Calculations on LiLuNiPb (F-43m) (+1.5% biaxial strain in the (001) plane, other dimensions held) with rev-vdW-DF2 (remark: doubtful: the gap is so narrow that the bands may be inverted) yield an effective mass of electrons of 0.64 mₑ.